Computed values

Within mBJ, a neutral O interstitial (O_i) in Cd5S3Se2 [Imm2] (30-atom cell) is found to have a calculated widest gap near the Fermi level of 2.039 eV and a calculated gap between filled and empty levels of 2.039 eV.
Within HSE06, a neutral Cu interstitial (Cu_i) in Cs2NaAsBr6 [Fm-3m] (30-atom cell) is found to have a calculated gap between filled and empty levels of 1.557 eV, a net spin moment of the cell of 1 μB and a largest spin moment on one atom of 0.270 μB.
Neutral antisite Pt on the Mo sublattice (Pt_Mo) in MoPt7 [I4/mmm] (40-atom cell) was studied in HSE06, where its density of states within about 0.4 eV of the Fermi level equals 0.810 states/eV per atom.
Within OFR2, a neutral S monovacancy (V_S) (next to 4 Cd) in CdZnS2 [F-43m] (32-atom cell) is found to have a calculated widest gap near the Fermi level of 1.806 eV and a calculated gap between filled and empty levels of 1.806 eV.
Within r2SCAN, Pb substituting for P (site 5 of 7) in Ag3P11 [Cm] (1 in 22) is found to have a lattice constant a of 13.30 Å, a lattice constant b of 7.628 Å, a lattice constant c of 6.739 Å, a mean distance from the doped site to its 4 nearest neighbours of 2.727 Å and a change in volume per atom of 2.922 %.
Pt4Ag(101) [I4/m] (9.9 Å film) was studied in EAM (force field), where its surface energy equals 2.47 J/m².
Hf2TiC2(001) [C2/m] (11.7 Å film) was studied in vdW-DF3-opt1 (remark: doubtful: it includes the strain energy of another functional's geometry), where its surface energy equals 2.26 J/m².
Within r2SCAN, V2NbTa2C5 [I4/mmm] is found to have a lattice constant a of 3.095 Å, a lattice constant c of 21.71 Å, a density of 9.852 g/cm³, a mean distance to the nearest neighbour of 2.097 Å and a shortest distance between two atoms of 1.991 Å.